Compound, Case, Functional, Remark, Result
silicon (Si), "(Bi(Si)–F(i)) defect complex, net spin 0 μB at charge +2 and 1 μB at charge +1", r2SCAN, "one charge is never the lowest (negative U); the pair isn't bound at some charges; from an extrapolated curve; such barriers missed their lab check, and real ones can be far lower", "Marcus barrier for conduction-band electron capture by the +2 charge state 0.17 eV; nonradiative hole capture barrier in the Marcus approximation, charge state +1 before capture 0.50 eV"
monoclinic gallium oxide, "(Ca(Ga)–Vac(Ga)) defect complex, on the Ga site with 4 O neighbours at a mean 1.84 Å and the Ga site with 6 O neighbours at a mean 2.00 Å, net spin 0 μB at charge -2 and 1 μB at charge -3, in a metastable form at charge -2", HSE06, "one charge is never the lowest (negative U); may be a broken-symmetry spin state; the pair isn't bound at some charges; an unsure charge correction; the carrier changes its orbital on the way; the host also self-traps holes; such barriers missed their lab check, and real ones can be far lower", "nonradiative hole capture barrier in the Marcus approximation, charge state -3 before capture 0.04 eV"